Cp adsorbed on Mo(111) was studied in rev-vdW-DF2, where its shortest bond from adsorbate C to surface Mo equals 2.37 Å and its longest C-C bond length within the adsorbate equals 1.43 Å.